First-principles data

Crystal & Symmetry & System & Theory & Remark & Result \\
\hline
CsBr$_2$F & P4/mmm, no. 123 & - & HSE06 hybrid DFT & - & V/N 34.4 Å3/atom \\
Na$_2$ZrCl$_6$ & R$\bar{3}$, no. 148 & 2D slab, number of layers: 2 & GW (G0W0@r²SCAN) & - & calculated direct gap E$_g$,dir 7.253 eV \\
MgCd5S6 & P3m1 & Te substituting for S (site 2 of 6), 1 in 18 & optB86b-vdW & doubtful: it includes the strain energy of another functional's geometry & energy of substitution 0.93 eV \\
Ni$_2$MnFe & C2, no. 5 & - & GGA-PBEsol & doubtful & magnetic moment 0.86 μ_B/atom \\
Au5Cu3 & P4/mmm & (110) surface, 8.0 Å film & r2SCAN meta-GGA & - & average nearest-neighbour interatomic distance 2.640 angstrom; film thickness t from the outermost nuclear positions 6.133 angstrom; shortest interatomic contact 2.615 angstrom \\
Cu3Au-type PtCu$_3$ & - & Ca$_\text{Cu}$, 1/24 substitution & MACE-MPA-0 (machine-learned potential) & - & energy of substitution -0.17 eV \\
SeS7 & P1 & - & rev-vdW-DF2 & - & harmonic average of the effective mass of holes over crystal directions 1.067 m_e; mixing enthalpy (reference states: Se and S, both in space group C2221) 9.154 meV/atom \\
Cd$_2$Zn$_5$S$_5$Se$_2$ & R3m, no. 160 & - & GGA-PBEsol & - & c$_{13}$ 44.28 GPa; c$_{33}$ 125.5 GPa; c$_{44}$ 22.31 GPa; Poisson's ratio ν$_H$ in the Hill approximation 0.330 \\
AgAuPdSn & F$\bar{4}$3m, no. 216 & - & r²SCAN+rVV10 & - & calculated band gap 0.00 eV \\
HfTi$_2$VSe$_8$ & P2/m, no. 10 & - & PBEsol+DMFT & - & maximum PM-phase persistent d-shell moment 1.248 Bohr magnetons; max. d-shell μ$_{inst}$ 2.059 Bohr magnetons; quasiparticle mass renormalization 1.930 \\
AgPS & Pnma, no. 62 & (100) slab, t$_{film}$ = 17.7 Å & MS-B86bl & doubtful: it includes the strain energy of another functional's geometry & γ$_{surf}$ 0.09 J m⁻² \\
FrCuF$_3$ & I4/mcm, no. 140 & (100) slab, t$_{film}$ = 13.3 Å & r2SCAN meta-GGA & doubtful & work function φ 5.75 eV \\
ScPtCu & I4mm, no. 107 & - & SevenNet-l3i5 (machine-learned potential) & - & V/N 16.0 Å3/atom \\
Pd$_6$Al$_5$ & C2/m, no. 12 & Cd$_\text{Pd}$ (13-fold site), 1/18 substitution & GGA-PBEsol & doubtful: a label or description may not fit the structure that was computed & electronic DOS in a window of about ±0.4 eV centered on the Fermi energy 0.387 states/eV per atom \\
Ti$_5$In$_2$Bi & I4/mmm, no. 139 & (100) slab, t$_{film}$ = 6.3 Å & r2SCAN meta-GGA & - & electronic DOS in a window of about ±0.2 eV centered on the Fermi energy 1.189 states/eV per atom \\
CoPtCu$_{12}$ & R$\bar{3}$, no. 148 & - & HSE12s & not the ground state & calculated band gap 0.00 eV \\